DFT results

Formula, Symmetry, Theory, Shear modulus (Hill average) [GPa], Young's modulus (Hill average) [GPa], Poisson's ratio (Hill average), Longitudinal speed of sound in a polycrystal [km/s], Transverse speed of sound in a polycrystal [km/s], Elastic Debye temperature [K]
MnFe2, Fmmm, MEAM (force field), 74.25, 193.2, 0.301, 5.797, 3.094, 450.8